| Crystal | Symmetry | Case | Functional | Remark | Result |
|---|---|---|---|---|---|
| a shorted capacitor of tetragonal (P4mm) BaTiO3 (001) between Rh-ended RhAl(001) electrodes | - | 17 cation planes thick, ending in TiO2, CsCl-type RhAl strained to fit the film, abrupt single-domain model, at the interface that the polarization points toward | r2SCAN+rVV10 | not checked against measurements; the electrode is strained by up to 5.7% | number of contacts per unit area between film O and electrode Rh atoms 12.7 per nm²; minimum O(film)–Rh(electrode) interatomic distance d_min 2.09 Å; ⟨d⟩ of O(film)–Rh(electrode) contacts 2.09 Å; number of contacts per unit area between film Ti and electrode Rh atoms 25.4 per nm²; minimum Ti(film)–Rh(electrode) interatomic distance d_min 2.82 Å; ⟨d⟩ of Ti(film)–Rh(electrode) contacts 2.82 Å |
| SrPdIn | Pnma, orthorhombic | r2SCAN-optimized geometry with lattice parameters b < a < c | HSE06 | - | specific Sharvin conductance, (001) plane 0.266 ×10¹⁵ S/m²; specific Sharvin conductance, (100) plane 0.310 ×10¹⁵ S/m²; specific Sharvin conductance, (010) plane 0.503 ×10¹⁵ S/m²; specific Sharvin conductance, (110) plane 0.487 ×10¹⁵ S/m²; specific Sharvin conductance, (101) plane 0.300 ×10¹⁵ S/m²; specific Sharvin conductance, (011) plane 0.465 ×10¹⁵ S/m² |
| isolated neutral Si–In diatomic system | - | spin-polarized (unrestricted), lowest state found | scalar-relativistic r2SCAN | - | net unpaired electron count at an internuclear distance of 0.6 Å 1; net unpaired electron count at an internuclear distance of 0.7 Å 1; net unpaired electron count at an internuclear distance of 0.8 Å 1; net unpaired electron count at an internuclear distance of 0.9 Å 1; net unpaired electron count at an internuclear distance of 1 Å 1; net unpaired electron count at an internuclear distance of 1.1 Å 1 |
| N/Mo(100) with 10.1 N atoms nm⁻² adsorbed on the originally clean surface | - | reaction NH3(g) → N(surface) + 3/2 H2(g), surface unit cell of 0.79 nm² | r2SCAN+rVV10 | this method missed its lab check; a rebuilt layer, which a real surface needn't reach; r2SCAN+rVV10's magnetism here may be an artefact | mean differential reaction energy over the range from zero to this coverage -1.14 eV |
| gas-phase reaction InH3 + H2S → InH2(SH) + H2 | - | - | PBE0-D3(BJ) | - | magnitude of the imaginary vibrational frequency at the first-order saddle point 1133 cm-1; S···H separation in the TS structure for the bond undergoing scission 1.629 Å; In···H separation in the TS structure for the bond undergoing scission 1.918 Å; H···H separation in the TS geometry for the nascent bond 1.111 Å; forming In-S bond length in the transition state 2.687 Å |
| fourth intermediate in the aqueous cleavage of the Si-N bond of Si(NH2)3-NH2 (a cluster model of silicon nitride) by HF with H3O⁺ | - | 3 further explicit waters, etchant at 1 mol/L, its parts already together, associative path; at this point: adduct | ωB97M-V/SMD//B3LYP-D4 | - | Si–N(leaving group) Wiberg bond index 0.91; IAO partial charge of the central Si 1.78 e; net atomic charge of the leaving N from IAO population analysis -1.02 e; new-bond Si–O Wiberg index 0.76 |
| near-interface Ge dangling bond (back bonds: 2 Ge, 1 O) in GeO₂ on Ge(001) | - | 0.9 Å into the Ge from interface 1, total charge 0, reaction: Ge-H + H2O → Ge-OH + H2 | r2SCAN+rVV10 | one path at one site in one model; an end point may not be fully relaxed; the products have a lower arrangement; not checked against measurements | final-state energy relative to the isolated neutral passivated site and gas-phase H₂O 0.41 eV |
| amorphous TiO2 | - | reaction Ti-O + H2 → Ti-H + H-O of one molecule with one Ti-O bond, at one 1.87 Å bond picked for a low transition state, with the attacked Ti bonded to 5 O, and the leaving O to 3 Ti at angles of 101° and 124° to the bond | r2SCAN+rVV10 | a learned potential made the glass | theoretical Γ-point band gap of the cell before the molecule is introduced 3.00 eV; theoretical cell bandgap at the Γ point with the molecule adjacent, prior to reaction 2.98 eV |
| gaseous AsEt2 | - | name: diethylarsenic | CCSD(T)//ωB97X-D3(BJ) | - | adiabatic IP 7.47 eV |
| cuprite (Cu₂O) | - | Ga-on-Cu substitution (Ga_Cu) | r2SCAN with HSE06 band edges | spin-orbit coupling matters here, and is left out | ε(1+/0) − E_v 0.89 eV; E_c − ε(1+/0) 1.14 eV |
| indium zinc oxide (amorphous, 1 In per 2 Zn) | - | Zn atom (bonded to 4 O at 1.92 to 2.09 Å), undefected host, quenched structure no. 2 | HSE06 on r2SCAN geometries | such values missed their lab check; a learned potential made the glass | ⁶⁷Zn quadrupole coupling C_Q (eQV_zz/h) 21.5 MHz |
| amorphous SiO2 with 4.1 OH per nm² | - | MoCl5 adsorbed on a full inhibitor layer of acetic acid (bound by AcOH + OH* → C2H3O2* + H2O; 3.4 per nm²), 1.45 nm² cell | transition-state theory on optB88-vdW//r2SCAN+rVV10 | not checked against measurements; one patch of a glass that a learned potential made; the slab has a lower form; with estimated vibrations | Arrhenius E_a for molecular desorption at 400 °C 1.16 eV; log10 of the molecular desorption rate constant in s⁻¹ at 250 °C 6.4; log10 of the molecular desorption rate constant in s⁻¹ at 400 °C 8.9; log10 of the molecular desorption rate constant in s⁻¹ at 550 °C 10.5 |
| 4H-SiC | - | I-on-C substitution (I_C), 4H, hex. C site, net charge +3, excl. free-carrier scattering, orientation avg. | r2SCAN + T-matrix and Boltzmann transport | this method missed its lab check on dopants that give free carriers; the defect's scattering is probably a little low | concentration of defects at which the phonon thermal conductivity at 300 K falls by 10% 1e+18 cm^-3; concentration of defects at which the phonon thermal conductivity at 300 K falls by 50% 3.3e+19 cm^-3 |
| O adsorbed on Al-terminated Al₃Ti(110) | - | 4 O adatoms per cell (5.7 nm⁻²), the most weakly bound one in its preferred site while the rest remain adsorbed | rev-vdW-DF2 | metastable, as a structure with another adatom moved lies lower | max. host atom displacement (combined effect of all O in the cell) 0.30 Å; energy cost of the host-lattice distortion caused by all O atoms in the cell together 0.75 eV |
| Si-H bond oxidation by HO₂⁻ in water (Si cluster model SiH₂(SiH₃)-H) | - | stepwise oxidation mechanism, 3 additional explicit waters, etchant concentration 1 mol/L | r2SCAN-D4/SMD//B3LYP-D4 | this method missed its lab check | Gibbs free energy of association of the separated reactants into the reactant complex at 25 °C 25.4 kJ/mol; G_rel of the 1st TS (forming Si–O bond, 25 °C, zero at separated reactants) 29.5 kJ/mol; free energy ΔG of the reaction intermediate referenced to infinitely separated reactants (adduct, 25 °C) 20.2 kJ/mol; Gibbs free energy of TS2 (H–O formation, Si–H and O–O cleavage, H transfer) relative to the separated reactants at 25 °C 38.5 kJ/mol; product-complex free energy at 25 °C, referenced to the free reactants -415.3 kJ/mol |
| the reaction Al(EtCp)(CH3)* → Al(EtCp)* + CH3* on Al/Co-terminated CoAl(110) | - | - | harmonic transition-state theory on RPBE//rev-vdW-DF2 | a much lower path may exist | log10 k_f(200 °C) in s⁻¹ -6.1; log10 k_f(300 °C) in s⁻¹ -3.0; log10 k_f(400 °C) in s⁻¹ -0.9; log10 of the backward rate constant in site⁻¹ s⁻¹ at 300 °C and unit coverages -7.9 |
| hydroxylated m-HfO₂(-111) with terminal and bridging OH coverages of 2.3 and 2.3 nm⁻² | - | F atom (bonded to Mo; F-Mo 1.83 Å; one of 2 alike) of intact adsorbed MoF6, θ = 0.76 nm⁻² | PBEsol ΔSCF on r2SCAN+rVV10 geometries | not checked against measurements; partly dissociated, with a bond stretched by over 18% | F 1s core-electron binding energy shift (ΔCEBE) relative to F bound to Mo in an isolated MoF₆ molecule -3.07 eV |
| fluorinated silicate glass (SiOF) containing 7 at.% F (Si₃₆F₈O₆₈ cell) | - | reaction Si-F + HF → Si-F + HF of one molecule with one Si-F bond, at one 1.58 Å bond picked for a low transition state, with the attacked Si bonded to F at 1.58, O at 1.60, O at 1.61 and O at 1.61 Å, and the leaving F to Si at 1.58 Å, the 2nd of 2 such | rev-vdW-DF2 on r2SCAN+rVV10 geometries | the same calculation in r2SCAN+rVV10 missed its lab check on reaction energies; the glass is a bond-switching model; an exchange, so it measures only a rearrangement of the glass | reaction energy (relative to the gas-phase molecule and pristine glass, by-product in the gas phase, negative if exothermic) 0.00 eV |
| Si(111), with one H on each top Si atom | - | etch step (*Si)GeH(OH)2 → *SiH + Ge(OH)2(g) (Ge(OH)2 leaving), 1.15 nm² cell | r2SCAN+rVV10 | - | r(Si-H) at the TS, bond formed 1.84 Å; interatomic Ge-H distance in the activated complex (bond cleaved by the reaction) 1.79 Å; interatomic Ge-Si distance in the activated complex (bond cleaved by the reaction) 2.38 Å; lower bound on the imaginary frequency of the first-order saddle point 272 cm-1 |
| reaction [RuCl2(CO)3]2(g) + 8 SiHCl3(g) → Ru2Si3(s) + 5 SiCl4(g) + 6 CO(g) + 8 HCl(g) | - | - | ωB97M(2) with measured sublimation enthalpies and rev-vdW-DF2's formation energy of the solid | the same calculation in ωB97M-V missed its lab check | Δ_rH(298 K) 4.88 eV |
| amorphous 2:3:1 indium-gallium-zinc oxide | - | O atom (bonded to 1 In and 2 Ga at 1.79 to 2.14 Å), undefected host, quenched structure no. 2 | r2SCAN with semicore states | such values missed their lab check; a learned potential made the glass | ¹⁷O QCC (C_Q) 5.57 MHz |
| C40 NbSi2(0001) / 4 atomic planes of hcp Ru(0001) / C40 NbSi2(0001) junction | - | bottom-up layer order, 1:3:1 surface-cell ratio, up to 1.6% applied strain, close-packed rows parallel | RPBE | the same calculation in r2SCAN missed its lab check; an idealized interface | work of adhesion W_ad between the Ru layer and the top NbSi₂ layer 4.30 J/m2 |
| substitutional S on the Si sublattice at the Σ5 (310)/[001] STGB in fluorite CoSi₂ | - | one impurity atom per 0.89 nm² | RPBE | not checked against measurements | energy change on moving the solute from a substitutional site in bulk CoSi₂ to the most stable segregation site -1.25 eV |
| the gas-phase dissociation AlH3(PMe3) → AlH2(PMe3) + H | - | - | CCSD(T)//ωB97X-D3(BJ) | not checked against measurements | D_0 3.59 eV |